Cu3In2 (C2/m) by PET-OMAD-S (machine-learned potential) (remark: without LO-TO splitting) → highest zone-center phonon 235 cm-1
Cr$_{7}$Ge (I4/mmm, #139) by PET-OMat-S (machine-learned potential) (remark: without LO-TO splitting) → highest zone-center phonon 319 cm-1
C$_{10}$H$_{22}$MnN$_{4}$O$_{16}$P$_{4}$ (P-1, #2) by rVV10 (remark: without LO-TO splitting) → highest zone-center phonon 3519 cm-1
CdHg4S5 (I-4) by Stillinger-Weber (force field) (remark: without LO-TO splitting) → highest zone-center phonon 357 cm-1
Ba$_{2}$NbO$_{4}$ (I4/mmm, #139) by DFT (PBEsol) (remark: without LO-TO splitting) → highest zone-center phonon 534 cm-1
LaCuO$_{3}$ (Ama2, #40) by SevenNet-l3i5 (machine-learned potential) (remark: without LO-TO splitting) → highest zone-center phonon 618 cm-1
Nb$_{4}$W$_{2}$Mo$_{3}$ (P-3m1, #164) by PET-OMAD-S (machine-learned potential) (remark: without LO-TO splitting) → highest zone-center phonon 237 cm-1
La$_{3}$NiGa$_{5}$ (P-62m, #189) by PET-OMat-S (machine-learned potential) (remark: without LO-TO splitting) → highest zone-center phonon 158 cm-1
Mn3FePt2Ni6 (Pmm2) by MACE-MPA-0 (machine-learned potential) (remark: without LO-TO splitting) → highest zone-center phonon 254 cm-1
IrAgS$_{4}$ (P2/m, #10) by PET-MAD-S 1.6 (machine-learned potential) (remark: without LO-TO splitting) → highest zone-center phonon 435 cm-1
NbRu$_{5}$CuAl$_{5}$ (I-4m2, #119) by SevenNet-l3i5 (machine-learned potential) (remark: without LO-TO splitting) → highest zone-center phonon 325 cm-1
PdAu$_{2}$In$_{2}$ (P-3m1, #164) by PET-OMat-S (machine-learned potential) (remark: without LO-TO splitting) → highest zone-center phonon 146 cm-1